Calculated properties

crystal & system & theory & remark & energy of the molecule beside the bond before it reacts (relative to the free gas and the empty glass) [eV] \\
\hline
non-crystalline SiCN hydrogenated to 21 at.% H (cell formula Si$_{46}$N$_{32}$C$_{26}$H$_{28}$) & reaction Si-N + HF → Si-F + H-N of one molecule with one Si-N bond, one representative bond, length 1.73 Å, reacting Si center with 2 N and 2 C neighbors, departing N with 3 Si at 121° and 122° relative to the bond & rev-vdW-DF2 on r2SCAN+rVV10 geometries & not checked against measurements; the glass is a bond-switching model; this glass's gap and easiest reactions may be those of defects & -0.30 \\